When La$_{Zr}$ in m-zirconium dioxide (charge +1, spin 1, about C1 symmetry, nucleus: Zr with 7 O at 2.01 to 2.35 Å, 2.13 Å from the atom with the most spin) is calculated with DD-PBE0 on HSE06 geometries (remark: a lower, rearranged state exists; the isotropic part is numerically unsure by about 3 MHz; the isotropic part lacks core polarization), the ⁹¹Zr Fermi contact term A$_{iso}$ is 6.77 MHz.